hexagonal LaCo2Ni3 intermetallic (space group P6/mmm) by a learned potential, on a structure that the potential relaxed and DFT didn't => V_MLIP (MLIP-relaxed geometry, not DFT-relaxed) 14.27 A^3/atom, MLIP formation energy (MLIP-relaxed structure, no DFT relaxation) -0.116 eV atom⁻¹, ML-potential decomposition energy (negative if stable, structure relaxed by the potential and not by DFT) 88 meV per atom